{"compound": "scheelite zirconium germanate", "system": "(001) surface plane, slab: large", "method": "the study of adsorption in HSE06 (starting from r2SCAN's structures)", "adsorption energy E_ads of NH3 calculated with the HSE06 hybrid functional [eV]": -0.90}
{"compound": "SrBe3O4", "space_group": "P-62c", "system": "(10-10) surface", "method": "the study of adsorption in HSE06 (starting from r2SCAN's structures)", "adsorption energy E_ads of NH3 calculated with the HSE06 hybrid functional [eV]": -0.82}
{"compound": "rhombohedral Cs2TiW3O12", "space_group": "R-3m", "system": "(0001) surface plane", "method": "the study of adsorption in HSE06 (starting from r2SCAN's structures)", "adsorption energy E_ads of NH3 calculated with the HSE06 hybrid functional [eV]": -1.47}
{"compound": "tetragonal SrHfO3", "space_group": "I4/mcm", "system": "(100) surface", "method": "the study of adsorption in HSE06 (starting from r2SCAN's structures)", "adsorption energy E_ads of NH3 calculated with the HSE06 hybrid functional [eV]": -1.16}